Simulation summary

[Cu(OH)3(H2O)]⁻(aq) (square planar, doublet) was studied in B3LYP-D4/C-PCM with no outer waters, where its minimum Cu–OH bond distance equals 1.918 Å, its longest Cu–O(hydroxo) distance equals 1.943 Å and its distance between copper and the coordinated water oxygen equals 2.138 Å.